DFT results

Mo<sub>2</sub>Se<sub>8</sub>VZr (Pmm2)
functional: r2SCAN+D3(BJ)
total magnetic moment per atom: 0.06 Bohr magnetons per atom

monoclinic AlNbO<sub>4</sub>, -1.6% axial strain in the [010] direction
functional: r²SCAN
maximum first-shell Al–neighbour separation r<sub>max</sub>: 1.976 angstrom
average strain perpendicular to the loading direction: 0.442 %

BaCuO<sub>6</sub>S (P312)
functional: WC
remark: doubtful: the smearing may have much effect on the result
mean density of states in a window of roughly ±0.2 eV centred on E<sub>F</sub>: 0.689 states/eV per atom
largest local magnetic moment (spin contribution): 0.000 Bohr magnetons

Al<sub>4</sub>CoCu<sub>3</sub>Ta<sub>4</sub> (Amm2)
functional: r²SCAN
maximum first-shell Co–neighbour separation r<sub>max</sub>: 2.900 angstrom